| Formula | System | Theory | Remark | Harmonic freq. (intensity-weighted avg.) [cm⁻¹] |
|---|---|---|---|---|
| (101) face of α-cristobalite SiO$_2$ bearing 2.4 –OSi(CH3)3 and 2.4 –OH groups per square nanometer | band of the antisymmetric C-H stretch of CH3 bonded to Si (4 modes per cell) at the reacting site before the step O-H* + SiMe3(NMe2) → O-SiMe3* + HNMe2, 1.6 nm² surface cell | PBEsol | such values missed their lab check in r2SCAN+rVV10; one of several forms of this termination | 3040 |